{"compound": "Ni2O4Zn", "space_group": "I4_1/a", "method": "r²SCAN+U", "largest atom-resolved magnetic moment [μ_B]": 1.00, "spontaneous magnetization [T]": 0.34, "energy change from FM to the most stable non-FM ordering [meV per magnetic atom]": 7.8}
{"compound": "Nb5VS8", "space_group": "Pbam", "method": "DFT (r2SCAN)", "bulk elastic modulus [GPa]": 109}
{"compound": "V2WO7", "space_group": "P21", "method": "r²SCAN+U+rVV10", "mean atomic volume [Å3/atom]": 10}
{"compound": "Mn2O7Y2", "space_group": "Fd-3m", "method": "DFT (r2SCAN)", "bulk elastic modulus [GPa]": 211}
{"compound": "B2Co3", "space_group": "C2/m", "method": "DFT (r2SCAN)", "E_form [eV per atom]": -0.2}
{"compound": "MgMn2GaGe2", "space_group": "P4mm", "method": "DFT (r2SCAN)", "largest atom-resolved magnetic moment [μ_B]": 3.54, "spontaneous magnetization [T]": 0.00, "modulus of the electron spin polarization P(E_F) [%]": 0.00, "energy change from FM to the most stable non-FM ordering [meV per magnetic atom]": -36}
{"compound": "Cs10CrAs14O4I2", "space_group": "P1", "method": "hybrid DFT (HSE06)", "theoretical smallest valence-to-conduction band separation at the same k-point [eV]": 1.35, "theoretical band-gap energy (incl. SOC) [eV]": 1.34}
{"compound": "Cd2I2Se", "space_group": "Cmc2_1", "method": "r²SCAN+D4", "mean atomic volume [Å3/atom]": 36}
{"compound": "Ge3W7", "space_group": "P4/nmm", "method": "DFT (r2SCAN)", "mean atomic volume [Å3/atom]": 15}
{"compound": "Mn7OsIr2Ga2", "space_group": "P-4m2", "method": "DFT (r2SCAN)", "magnetization μ_0M (r2SCAN) [T]": 0.23, "μ0H_a (r2SCAN, self-consistent) [T]": 115.8, "upper bound on the magnetic energy product calculated self-consistently with r²SCAN [kJ/m³]": 11, "hardness parameter κ from self-consistent r2SCAN calculations": 15.79}
{"compound": "Co2MnMo", "space_group": "Fm-3m", "method": "DFT (r2SCAN)", "net spin moment [Bohr magnetons per atom]": 1.7}
{"compound": "SbBr2Cl9", "space_group": "P-1", "method": "r²SCAN+rVV10", "E_form [eV per atom]": -0.5}
{"compound": "B4TaV4", "space_group": "I4/mmm", "method": "DFT (r2SCAN)", "net spin moment [Bohr magnetons per atom]": 0.0}
{"compound": "As2GeHf", "space_group": "P4/nmm", "method": "r²SCAN+rVV10", "net spin moment [Bohr magnetons per atom]": 0.0}
{"compound": "GeNiO5Tl2", "space_group": "P2_1/m", "method": "r²SCAN+U", "net spin moment [Bohr magnetons per atom]": 0.0}
{"compound": "Ag4KRbTe3", "space_group": "C2/m", "method": "r²SCAN+rVV10", "shear modulus μ [GPa]": 8.3, "modulus of elasticity in tension [GPa]": 22.8}
{"compound": "FeLi2N2", "space_group": "Ibam", "system": "double counting: fixed, bands: pbesol, kelvin: 600", "method": "PBEsol+DMFT at 600 K with a fixed double counting, paramagnetic", "DMFT bandgap E_g in the PM phase [eV]": 0.0, "mass renormalisation factor within DMFT": 1.70, "γ per formula unit (DMFT) [mJ/(mol K²)]": 14.5, "max. long-lived local moment m_z (DMFT, PM phase) [μ_B]": 0.77, "maximum root-mean-square z component of the instantaneous local moment in DMFT [μ_B]": 1.97}
{"compound": "Al3MgO", "space_group": "P4/nmm", "method": "DFT (r2SCAN)", "mean atomic volume [Å3/atom]": 14}
{"compound": "As5Mo3", "space_group": "Cm", "method": "r²SCAN+rVV10", "net spin moment [Bohr magnetons per atom]": 0.0}
{"compound": "CCrMn2Ti3", "space_group": "Fd-3m", "system": "double counting: fixed, bands: pbesol, kelvin: 600", "method": "PBEsol+DMFT at 600 K with a fixed double counting, paramagnetic", "DMFT bandgap E_g in the PM phase [eV]": 0.0, "mass renormalisation factor within DMFT": 1.71, "γ per formula unit (DMFT) [mJ/(mol K²)]": 30.5, "max. long-lived local moment m_z (DMFT, PM phase) [μ_B]": 1.02, "maximum root-mean-square z component of the instantaneous local moment in DMFT [μ_B]": 2.37}
{"compound": "TlBiO4", "space_group": "P21/c", "method": "DFT (r2SCAN)", "shear modulus μ [GPa]": 47, "modulus of elasticity in tension [GPa]": 126}
{"compound": "BaTi5Al3", "space_group": "P4/mmm", "method": "DFT (r2SCAN)", "D_calc [g/cc]": 3.98, "energy relative to the most stable decomposition products [meV/atom]": 251, "cohesive energy E_c [eV per atom]": 4.10, "electronic DOS g(E_F) [per eV per atom]": 0.63}
{"compound": "F6OSiTi", "space_group": "R3c", "method": "r²SCAN+rVV10", "mean atomic volume [Å3/atom]": 14}
{"compound": "AgInS4Zn2", "space_group": "I-42m", "method": "derived from AFQMC on cohesion (with the RPA's size correction)", "correlation part of the cohesive energy [eV per atom]": 1.34}
{"compound": "lithium hexahydridoplatinate(IV)", "space_group": "Fm-3m", "method": "hybrid DFT (HSE06)", "theoretical bandgap energy [eV]": 3.9}
{"compound": "BaI4Rb2", "space_group": "I-42d", "method": "hybrid DFT (HSE06)", "theoretical smallest valence-to-conduction band separation at the same k-point [eV]": 4.75}
{"compound": "GaP3Y2", "space_group": "I4/mmm", "method": "r²SCAN+rVV10", "E_form [eV per atom]": -1.1}
{"compound": "Cd3Ge5Mg2P10", "space_group": "I-4", "method": "hybrid DFT (HSE06)", "D_calc [g/cc]": 3.94, "energy relative to the most stable decomposition products [meV/atom]": 0}
{"compound": "MoSbO5", "space_group": "C2/c", "method": "r²SCAN+rVV10", "mean atomic volume [Å3/atom]": 13}
{"compound": "AgGaSc", "space_group": "P6_3/mmc", "method": "r²SCAN+rVV10", "D_calc [g/cc]": 6.79, "cohesive energy E_c [eV per atom]": 3.92, "electronic DOS g(E_F) [per eV per atom]": 0.573}
{"compound": "Ga22N9Ti18", "space_group": "C2/m", "system": "non-spin-polarized", "method": "DFT (r2SCAN)", "mean atomic volume [Å3/atom]": 14}
{"compound": "BiCaO5P", "space_group": "P2_1/c", "method": "r²SCAN+rVV10", "first-stage gravimetric O2 release capacity [%]": 2.1}